First-principles data

harmonic transition-state theory on r2SCAN+rVV10//rev-vdW-DF2 gives HCHO* → CH2* + O* on Ru(0001) precovered with 1.3 cod nm⁻² (1.59 nm² cell, cod: 1,5-cyclooctadiene) (remark: the same calculation in rev-vdW-DF2 missed its lab check on clean surfaces' barriers) a log10 of the forward rate constant in s⁻¹ (200 °C) of 3.8, a log10 of the forward rate constant in s⁻¹ (300 °C) of 5.5, a log10 of the forward rate constant in s⁻¹ (400 °C) of 6.7 and a log10 of the backward rate constant in s⁻¹ (300 °C, per site at unit coverages) of -5.6.
harmonic transition-state theory on RPBE//rev-vdW-DF2 predicts that the elementary step Ir(MeNC(Me)NMe)(CO)2* → Ir(CH3NC(CH3)NCH2)(CO)2* + H* on a CH3-precovered (6.2 nm⁻²) Ir(111) slab (1.61 nm² cell, Me-amd: N,N'-dimethylacetamidinate) (remark: may be too fast, as any rise to the separated fragments isn't counted; the reactant is unbound in this method, so this means little) has a log10 of the forward rate constant in s⁻¹ (200 °C) of 1.1, a log10 of the forward rate constant in s⁻¹ (300 °C) of 3.2 and a log10 of the forward rate constant in s⁻¹ (400 °C) of 4.6.